DFT results

- WC-type ZrSe, neutral hydrogen interstitial, 54-site supercell: HSE06 hybrid DFT density of states within about 0.4 eV of the Fermi level 0.152 states/eV per atom
- LaNiAl4Ge2 [R-3m], (10-10) surface, 5.9 Å film: r²SCAN+rVV10 surface energy 1.62 J/m2